| Compound | Symmetry | Case | Theory | Remark | Energy of formation [eV] |
|---|---|---|---|---|---|
| C2 Si1 Ti3 | P6₃/mmc | neutral vacant silicon site (VSi), μ_Si taken from the elemental phase | r2SCAN+rVV10 on rescaled r2SCAN geometries | not checked against measurements | 2.18 |